hydroxylated wz-ZnO(0001) (5.6 μ-OH nm⁻²), surface Zn atom (bonded to 4 O; 1.3 Å below the adsorbate-free surface's top heavy atom; one of 3 alike) beside intact adsorbed SiHCl3, areal coverage of 0.92 per square nanometer | r2SCAN ΔSCF on r2SCAN+rVV10 geometries (remark: its lab check passed, but had no case like this; the slab has an unscreened polarization field; the slab's own field lowers the top's lines by roughly 0.2 eV against the substrate's; at best metastable, as a reacted form is lower; a bond of the surface opens) | Zn 2p3/2 binding energy shift relative to the substrate peak 0.63 eV | initial-state term of ΔEB(Zn 2p3/2) relative to the substrate line 0.42 eV